DFT results

gaseous Zr(O)H⁻, singlet, anion of: hydridooxozirconium by ωB97X-D3(BJ) => harmonic wavenumber (mode 1 of 3 in ascending order) 498 cm-1, harmonic wavenumber (mode 2 of 3 in ascending order) 934 cm-1, harmonic wavenumber (mode 3 of 3 in ascending order) 1455 cm-1
the reaction SiH2I* → SiH2* + I* on Si-terminated CoSi2(111) by harmonic transition-state theory on r2SCAN+rVV10//rev-vdW-DF2 (remark: the same calculation in rev-vdW-DF2 missed its lab check on barriers) => log10 of the forward rate constant in s⁻¹ (200 °C) 13.0, log10 of the forward rate constant in s⁻¹ (300 °C) 13.1, log10 of the forward rate constant in s⁻¹ (400 °C) 13.0, log10 of the backward rate constant in s⁻¹ (300 °C, per site at unit coverages) 7.8
single iridium adatom on iridium (111) with molybdenum on a quarter of the top-layer lattice sites by r2SCAN+rVV10 (remark: not checked against measurements; the added element's arrangement is assumed) => hopping diffusion barrier in the easiest direction 0.814 eV
amorphous SiO2 with 2.1 OSiMe3 and 2.1 OH per nm², band of the rock of CH3 bonded to Si (mixed with the antisymmetric Si-C stretch of CH3 bonded to Si; the 2nd highest in wavenumber of 3 such; 6 modes per cell), 1.5 nm² cell by DFT-PBEsol (remark: not checked against measurements; one small patch, and a learned potential made the glass) => infrared intensity (per cell, field normal to the surface) 49 km/mol
substitutional Ge impurity at a lattice site 4.7 Å beneath the (111) surface of Al by rev-vdW-DF2 => height of Ge above the clean surface's top atoms -4.62 Å, displacement of Ge from the lattice site 0.08 Å, distance from Ge to the nearest Al 2.80 Å, Bader charge of Ge -1.07 e, largest displacement of a host atom 0.04 Å
BBB(ads) → B2(ads) + B(ads) on CoSi(100) with mixed Co/Si termination by harmonic transition-state theory on RPBE//rev-vdW-DF2 (remark: the surface itself rearranges; an adsorbed atom has sunk below the surface; the saddle has no imaginary mode on a rigid slab) => log10 of the forward rate constant in s⁻¹ (200 °C) 1.8, log10 of the forward rate constant in s⁻¹ (300 °C) 3.8, log10 of the forward rate constant in s⁻¹ (400 °C) 5.2
clean Cu(111) surface, reaction phenol → C6H5O* + H* (by C-H scission), 0.88 nm² cell by RPBE//r2SCAN+rVV10 (remark: r2SCAN+rVV10 missed its lab check on barriers) => activation barrier (from the adsorbed state) 1.32 eV, transition-state energy (relative to the separated reactants) 1.96 eV
Sc-substituted polar orthorhombic HfO₂ with Sc on 12.5% of cation sites and 3.12% of the O sites vacant to compensate it, (001) film at +2% biaxial strain, one quasi-random Hf28Sc4O62 cell by DFT (LDA) (remark: not checked against measurements) => mean static permittivity (at fixed strain) 23.4, static permittivity normal to the film (at fixed strain) 24.6, mean optical permittivity 5.08, static permittivity along the long axis a (at fixed strain) 21.2, static permittivity along b (at fixed strain) 24.5, static permittivity along the polar axis c (at fixed strain) 24.6
gas-phase dissociation Hf(NEtMe)3 → Hf(NEtMe)2 + NEtMe by r2SCAN-D4//ωB97X-D3(BJ) (remark: not checked against measurements) => bond dissociation energy at 0 K 4.07 eV
single W atom on freestanding monolayer 1H-MoSe₂ with a V_Mo defect by RPBE on r2SCAN+rVV10 geometries (remark: the same calculation in r2SCAN+rVV10 missed its lab check) => binding energy (at its deepest site, against the free atom, positive if bound) 13.03 eV, energy relative to an adatom on the pristine sheet (at its deepest site) -12.06 eV
an isolated pair of neutral Sb and Cs atoms, lowest electronic state found, spin-unrestricted by scalar-relativistic r2SCAN => net number of unpaired spins (3 Å apart) 2
silicon nitride Si-N hydrolysis (aqueous, H₂PO₄⁻-assisted, cluster model Si(NH₂)₃-NHSiH₃), 3 further explicit waters, etchant at 1 mol/L, associative path by ωB97M-V/C-PCM//B3LYP-D4 (remark: this method missed its lab check) => Gibbs energy of the reactant complex relative to the separated reactants (25 °C) 28.8 kJ/mol, Gibbs energy of the first transition state relative to the separated reactants (Si-O forms, 25 °C) 55.9 kJ/mol, Gibbs energy of the first intermediate relative to the separated reactants (adduct, 25 °C) 28.9 kJ/mol, Gibbs energy of the second transition state relative to the separated reactants (H transfer, 25 °C) 24.9 kJ/mol, Gibbs energy of the second intermediate relative to the separated reactants (adduct, 25 °C) -8.2 kJ/mol, Gibbs energy of the third transition state relative to the separated reactants (H transfer, 25 °C) 7.2 kJ/mol